{"formula": "ordered SrBa0.5Ca1.5NSb", "sg": "Fmmm, No. 69", "xc": "CAM-B3LYP", "calculated bandgap energy [eV]": 3.17}
{"formula": "CoPt", "sg": "P-3m1", "case": "(10-10) surface, 9.2 Å film", "xc": "PBEsol", "remark": "doubtful: the cells may differ in a second way, such as a distortion that only some of them made, so their differences needn't come from the stated change", "work function [eV]": 5.36}
{"formula": "InCuPd2Sc4", "sg": "R-3m, No. 166", "case": "neutral In-on-Pd antisite (In_Pd), periodic cell with 32 atoms", "xc": "TM", "electronic DOS in a window of about ±0.4 eV centered on the Fermi energy [states/eV per atom]": 0.740}
{"formula": "CoPtCu2", "sg": "P4mm", "xc": "r2SCAN", "electronic DOS in a window of about ±0.4 eV centered on the Fermi energy [states/eV per atom]": 0.602, "spin polarization around the Fermi energy [%]": -43.07, "maximum local spin moment [Bohr magnetons]": 2.033}
{"formula": "orthorhombic iron disilicide", "case": "S substituting for Si (S_Si) (site 2 of 2), site fraction 1/16", "xc": "r2SCAN", "maximum local spin moment [Bohr magnetons]": 0.599}
{"formula": "diantimony trisulfide", "sg": "P-1, No. 2", "case": "Si substituting for Sb (Si_Sb) (site 3 of 4), site fraction 1/16", "lab value": "undoped Sb2S3 (orthorhombic): band gap = 1.7 eV (0 K, approximate)", "xc": "r2SCAN+rVV10", "calculated widest gap in the density of states around E_F [eV]": 1.302, "calculated electronic gap between occupied and empty levels [eV]": 1.302}
{"formula": "Al5Ru6Nb", "sg": "Immm, No. 71", "xc": "r2SCAN+SOC", "remark": "doubtful: it includes the strain energy of another functional's geometry", "formation energy per atom [eV/atom]": -0.74}
{"formula": "stannite-type copper zinc tin sulphide", "case": "W substituting for Sn (W_Sn), site fraction 1/5", "xc": "HSE06", "substitution energy E_sub [eV]": 1.28}
{"formula": "Ni3Ti-type Pt3Ti", "case": "W substituting for Ti (W_Ti) (site 1 of 2), site fraction 1/8", "xc": "MS-PBEl", "remark": "doubtful: it includes the strain energy of another functional's geometry", "substitution energy E_sub [eV]": 2.92}
{"formula": "Al4Au3MgSr2", "sg": "P-4m2, No. 115", "case": "neutral Au vacancy defect (Vac_Au) (4-fold site), periodic cell with 30 atoms", "xc": "r2SCAN", "electronic DOS in a window of about ±0.4 eV centered on the Fermi energy [states/eV per atom]": 0.475}
{"formula": "VY3O6", "sg": "R-3, No. 148", "xc": "B1WC", "remark": "doubtful", "calculated widest gap in the density of states around E_F [eV]": 2.334}
{"formula": "Al4GaInP2Sb4", "sg": "Cm, No. 8", "xc": "MS-PBEl", "formation energy per atom [eV/atom]": -0.26}